DFT results

When the point defect Ti_{i} in orthorhombic TiCaO3 is calculated with r2SCAN with HSE06 band edges (remark: further charges may be stable; By its imaginary polar vibration the perfect crystal would distort at 0 K, and these numbers are for the undistorted form), the zero-phonon transition energy for hole capture by the q = +3 defect is 3.52 eV, the dFC (hole capture, initial charge state +3) is 0.96 eV, the mean energy of the phonons coupled to hole capture by a centre of charge +3 is 74 meV, the lower bound on the Huang–Rhys factor S for hole capture in charge state +3 is 13.0, the classical barrier for nonradiative hole capture in charge state +3 is 1.69 eV and the luminescence peak if a centre of charge +3 captures a hole radiatively is 2.55 eV.

We ran DFT (r2SCAN) on the point defect V_{Al}^{0} in Al3GaN4 [Pm, monoclinic] (Wyckoff position 1b (0.5, 0.5, 0.83), in the Al-rich limit) and found that its unrelaxed defect formation energy is 10.21 eV and its variation of the total magnetic moment is 3 μB.

When the point defect C_{O} in orthorhombic Mo3Sc2O12 (8d (0.17, 0.36, 0.2), at the defect's most favourable chemical potentials) is calculated with r2SCAN with HSE06 band edges (remark: further charges may be stable), the E_form at the VBM (q = +2) is -1.06 eV, the E_form at the VBM (q = +1) is 2.28 eV, the E_form at the VBM (q = 0) is 5.66 eV, the E_form at the VBM (q = -1) is 9.32 eV and the E_form at the VBM (q = -2) is 13.57 eV.

We ran hybrid DFT (HSE06) on the V_{As}–Si_{As} center in cubic BAs [F-43m, cubic] (remark: Si_As–v_As(-2) can rearrange into a lower defect; v_As(-1) can rearrange into a lower defect) and found that its association energy (positive if bound) for Fermi energy at the conduction band edge is -0.41 eV.

When NbHf3C2N2(10-11) surface [R-3m, rhombohedral] (outermost layer Nb, subsurface N and, on the other side, outermost layer N, subsurface Hf) is calculated with DFT (r2SCAN), the mean surface energy γ is 3.13 J m-2 and the average of the principal surface stresses (mean of both faces, tension positive) is -1.2 N/m.

When Ni4Sc3Si4(100) surface [Immm, orthorhombic] (outermost layer Ni4Sc3Si4, subsurface Ni4Sc3Si4) is calculated with DFT (r2SCAN), the vacuum work function is 4.31 eV.

When CrBa2O4(010) surface [P2_1/c, monoclinic] (outermost layer a half layer of Ba2O2, subsurface Ba, pattern: 2 of 2 that end so, from the bulk band edges) is calculated with r2SCAN+U, the electron affinity is 0.54 eV.

When the point defect Al_{Te} in TeO2 [C2/c, monoclinic] (under the most favorable growth conditions for the defect) is calculated with r2SCAN+rVV10 with HSE06 band edges (remark: further charges may be stable), the E_form at the VBM (q = 0) is 3.98 eV and the E_form at the VBM (q = -1) is 4.33 eV.

We ran hybrid DFT (HSE06) on the point defect V_{O} in NbLaNaKO5 [P4/nmm, tetragonal] (on the 8j site with fractional coordinates 0.02, 0.02, 0.68) (remark: further charges may be stable) and found that its (+2/+1) CTL above the VBM is 3.61 eV, its (+2/+1) CTL below the CBM is 1.46 eV, its (+1/0) CTL above the VBM is 3.95 eV and its (+1/0) CTL below the CBM is 1.12 eV.

When copper dissolved at low concentration in ZnRh5Sc2B2 [P4/mbm, tetragonal] is calculated with DFT (r2SCAN) (remark: it replaces Sc), the enthalpy of solution at saturation is -0.38 eV and the ΔV on adding the solute is -5.6 Å³ per solute atom.

We ran r2SCAN+rVV10 with HSE06 band edges on the point defect Te_{i} in MgCa5Te6 [C2/m, monoclinic] (under the most favorable growth conditions for the defect) (remark: further charges may be stable) and found that its defect formation enthalpy with the Fermi energy at midgap is 2.28 eV.

We ran DFT (r2SCAN) on BeP2(11-1) surface [C2/c, monoclinic] (outermost layer Be3P3, subsurface BeP5) and found that its surface energy σ is 0.90 J m-2.

When SnMnI4 [C2/m, monoclinic] is calculated with r2SCAN+U+rVV10, the calculated band gap is 2.28 eV.

We ran DFT (r2SCAN) on Mo4GaSe8(111) surface [F-43m, cubic] (outermost layer Ga, subsurface Se) and found that its vacuum work function is 5.47 eV.

We ran DFT (r2SCAN) on a random solid solution of Bi0.5Lu1.5Sn2O7 [Fd-3m, cubic] and found that its ΔHf is -2.50 eV/atom.

We ran r2SCAN+rVV10 on a neutral P vacancy in Ba3BPS7 [Pnma] (P-rich) and found that its formation energy is 3.69 eV.

When the (11-20) surface of AuScO2 [R-3m] (ending in AuScO2 over AuScO2, from the bulk band edges) is calculated with DFT (r2SCAN), the electron affinity is 2.22 eV.

We ran DFT (r2SCAN) on Ni2Mg2La(100) surface [C2/m, monoclinic] (outermost layer La, subsurface Mg and, on the other side, outermost layer Mg, subsurface Ni) and found that its mean surface energy γ is 0.99 J m-2 and its average of the principal surface stresses (mean of both faces, tension positive) is 0.3 N/m.

When Ir2NbTi(001) surface [P4/mmm, tetragonal] (outermost layer a half layer of Ti, subsurface Ir) is calculated with DFT (r2SCAN), the surface energy σ is 2.90 J m-2.

We ran hybrid DFT (HSE06) on the F_{i}–La_{Zr} center in monoclinic ZrO2 (remark: La_Zr–F_i(+1) can rearrange into a lower defect; the host may rearrange around La_Zr–F_i(+1); a lower state of La_Zr–F_i(+1) may be missing) and found that its μ_spin(q = +1) is 1 μB.

We ran DFT (r2SCAN) on NiAs-type NiSb(10-11) surface (outermost layer Ni, subsurface Sb) and found that its vacuum work function is 4.39 eV.

When InPSe2S2(100) surface [C2, monoclinic] (outermost layer S, subsurface Se) is calculated with r2SCAN+rVV10, the perpendicular relaxation of the outermost sulfur atoms away from the slab's central plane is -0.09 Å.

We ran DFT (r2SCAN) on Ta7LaO19 [P-6c2, hexagonal] and found that its cohesive energy with SOC is 7.30 eV/atom.

When the point defect H_{i} in InHgAsSe [R3m, rhombohedral] is calculated with r2SCAN+rVV10 with HSE06 band edges, the (+1/0) CTL above the VBM is 0.20 eV and the (+1/0) CTL below the CBM is 0.00 eV.

We ran r2SCAN+rVV10 on HfTe3(100) surface [P2_1/m, monoclinic] (outermost layer Te, subsurface Hf) and found that its mean of the two principal surface stresses (tension positive) is -0.1 N/m.

We ran DFT (r2SCAN) on Ru3Hf2Sb2(01-12) surface [R3m, rhombohedral] (outermost layer Ru, subsurface 2 Hf and, on the other side, outermost layer 2 Sb, subsurface 2 Ru) and found that its mean surface energy γ is 1.99 J m-2 and its average of the principal surface stresses (mean of both faces, tension positive) is 1.1 N/m.

When a random solid solution of Ta2.25Cr0.75B4 [Immm, orthorhombic] is calculated with DFT (r2SCAN), the cell volume per atom is 9.9 A^3/atom.

We ran DFT (r2SCAN) on the (111) surface of Nb6RuPd [Pm-3] (ending in Pd over 3 Nb) and found that its vacuum work function is 3.71 eV.

We ran hybrid DFT (HSE06) on N on O's site in cubic Sc2O3 [Ia-3] (remark: further charges may be stable) and found that its free-to-bound emission linewidth at 300 K (electron capture in charge state 0) is 0.68 eV.

We ran RPA+ on r2SCAN's orbitals on Zr migration by the interstitial mechanism in InP (zinc-blende, charge +4) and found that its energy barrier for migration in three dimensions is 2.43 eV.

When FeB-type LaSi(100) surface (outermost layer La, subsurface Si) is calculated with DFT (r2SCAN), the vacuum work function is 2.42 eV.

When the point defect F_{Se} in Ba2OSe [Pmn2_1, orthorhombic] is calculated with r2SCAN+rVV10 with HSE06 band edges, the number of unpaired electrons (q = +1) is 0.00 and the number of unpaired electrons (q = 0) is 1.